formula  space group  system  method  remark  result
tetragonal C1 N3 Zr4  P4/mmm, no. 123  neutral point defect V_Zr (site 2 of 3), 32-atom supercell at +2.4% (001) epitaxial strain  PBEsol  -  average DOS within approximately ±0.4 eV of the Fermi level 0.262 states/eV per atom
rhombohedral C3 Hf2 Ta1 W1  R3m, no. 160  -  r²SCAN  -  average DOS within approximately ±0.4 eV of the Fermi level 0.435 states/eV per atom
tetragonal Al3 Ge1 Hf8  P422, no. 89  -  PBE  -  average DOS within approximately ±0.4 eV of the Fermi level 0.821 states/eV per atom
orthorhombic Al6 Co1 Rh3 Ru2  Pmmm, no. 47  point defect Fe_Rh (8-fold site), 16.7% Fe doping  r²SCAN  -  average DOS within approximately ±0.4 eV of the Fermi level 0.260 states/eV per atom; spin polarisation in the vicinity of the Fermi level -17.23 %; net spin magnetic moment per cell 2.695 μB; largest on-site spin moment 2.450 μB
cubic Laves phase HfNi₂  -  -  LDA  -  average DOS within approximately ±0.4 eV of the Fermi level 0.774 states/eV per atom
tetragonal C1 Ge1 Si2  P-4m2, no. 115  -  revPBE+D3(BJ)  -  average DOS within approximately ±0.4 eV of the Fermi level 0.179 states/eV per atom
MoAlB MAB phase  -  -  rSCAN  -  average DOS within approximately ±0.4 eV of the Fermi level 0.205 states/eV per atom
orthorhombic O8 Ta3 V1  Cmmm, no. 65  neutral point defect Vac_Ta (site 2 of 2), 24 atoms per supercell  PBE  -  average DOS within approximately ±0.4 eV of the Fermi level 0.232 states/eV per atom; spin polarisation in the vicinity of the Fermi level 79.46 %; net spin magnetic moment per cell 2.999 μB; largest on-site spin moment 1.259 μB
orthorhombic C1 N1 Ti3 W1  Imm2, no. 44  -  PBE  -  average DOS within approximately ±0.4 eV of the Fermi level 0.511 states/eV per atom
orthorhombic zirconium nitride  Immm, no. 71  point defect Hf_Zr, 25% Hf doping, +3% biaxial strain in the (110) plane  PBE  -  average DOS within approximately ±0.4 eV of the Fermi level 0.323 states/eV per atom
trigonal Cd4 Mg2 S3 Se3  P-3m1, no. 164  -  PBE  doubtful  average DOS within approximately ±0.4 eV of the Fermi level 0.084 states/eV per atom
θ-CuGa2  P4/mmm  Al substituting for Ga, 25% Al  PBEsol  -  average DOS within approximately ±0.4 eV of the Fermi level 0.255 states/eV per atom
B2 ruthenium aluminide  -  neutral point defect V_Ru, 32 atoms per supercell  TPSS  -  average DOS within approximately ±0.4 eV of the Fermi level 0.695 states/eV per atom
monoclinic As3 Br2 I1 Nb3  Cm, no. 8  -  PBE  -  average DOS within approximately ±0.4 eV of the Fermi level 0.562 states/eV per atom
orthorhombic Co5 Fe3 Pt8  Amm2, no. 38  -  PBEsol  -  average DOS within approximately ±0.4 eV of the Fermi level 1.045 states/eV per atom; spin polarisation in the vicinity of the Fermi level -48.46 %; largest on-site spin moment 2.930 μB
orthorhombic ordered Ta₀.₂₅Nb₀.₇₅Al₃  Pmmm, no. 47  point defect Ge_Al (site 6 of 6), 8.33% Ge doping  PBEsol  -  average DOS within approximately ±0.4 eV of the Fermi level 0.250 states/eV per atom
trigonal Co2 Ni1 Si6  P-3m1, no. 164  point defect In_Si (next to 1 Co and 3 Ni), 16.7% In doping  PBEsol  -  average DOS within approximately ±0.4 eV of the Fermi level 0.324 states/eV per atom
W2MoN3  P-6m2  Se substituting for N (next to 6 W), under +2% of biaxial strain in the (0001) plane, 1 in 12  PBE  -  average DOS within approximately ±0.4 eV of the Fermi level 0.512 states/eV per atom
trigonal Co1 Ni1 Te2  P-3m1, no. 164  point defect Sb_Te, 16.7% Sb doping  PBE  -  average DOS within approximately ±0.4 eV of the Fermi level 0.793 states/eV per atom
TiBiRu2O6  R3  -  PW91  doubtful  average DOS within approximately ±0.4 eV of the Fermi level 0.410 states/eV per atom; spin polarisation in the vicinity of the Fermi level -43.25 %
Ti8AlVC3N3  P3m1  -  PBEsol  -  average DOS within approximately ±0.4 eV of the Fermi level 0.528 states/eV per atom
tetragonal ordered Sn₀.₂₅Ge₀.₇₅  P-4m2, no. 115  -  PBEsol  -  average DOS within approximately ±0.4 eV of the Fermi level 0.079 states/eV per atom; mixing energy relative to Ge and Sn in the Fd-3m structure 39.11 meV/atom
HfZrNbN3  Imm2  neutral Zr vacancy, 30-atom cell  PBE  -  average DOS within approximately ±0.4 eV of the Fermi level 0.340 states/eV per atom
trigonal Au1 Pt1 Sn2  P-3m1, no. 164  -  PBE  -  average DOS within approximately ±0.4 eV of the Fermi level 0.418 states/eV per atom
WVS4  Pmmn  -  PBE+SOC  -  average DOS within approximately ±0.4 eV of the Fermi level 0.450 states/eV per atom
rhombohedral Fe2 Ni3  R-3m, no. 166  neutral point defect V_Fe, 35 atoms per supercell  PBE  -  average DOS within approximately ±0.4 eV of the Fermi level 1.245 states/eV per atom; spin polarisation in the vicinity of the Fermi level -52.65 %; net spin magnetic moment per cell 46.63 μB; largest on-site spin moment 2.627 μB
orthorhombic Mo7 Ti1  Cmmm, no. 65  -  LDA  -  average DOS within approximately ±0.4 eV of the Fermi level 0.556 states/eV per atom
ThRu2B2  Fddd  -  TPSS  -  average DOS within approximately ±0.4 eV of the Fermi level 0.359 states/eV per atom
A15 Nb₃Sb  -  point defect As_Sb, 1/8 substitution  PBEsol  -  average DOS within approximately ±0.4 eV of the Fermi level 0.710 states/eV per atom
La  I4/mmm  -  PBEsol  -  average DOS within approximately ±0.4 eV of the Fermi level 1.623 states/eV per atom
rhombohedral Ca1 Cd1 Ge2 Zn4  R-3m, no. 166  -  r2SCAN+SOC  -  average DOS within approximately ±0.4 eV of the Fermi level 0.300 states/eV per atom
monoclinic ordered In₀.₅Ga₀.₅Sb  Cm, no. 8  -  LDA  -  average DOS within approximately ±0.4 eV of the Fermi level 0.406 states/eV per atom